| compound | case | method | remark | Δε_soft/ε_ion along c |
|---|---|---|---|---|
| Dy/F co-substituted anatase TiO2 with 1 Dy on the Ti sublattice and 1 F on the O sublattice per 8 f.u. | lowest arrangement found, stress-free, space group Cm, the ideal anatase cell's axes a ≤ b | r2SCAN+rVV10 | this method missed its lab check; the anatase cell is probably only metastable; the cell is polar, so this may be a frozen ferroelectric's response | 0.20 |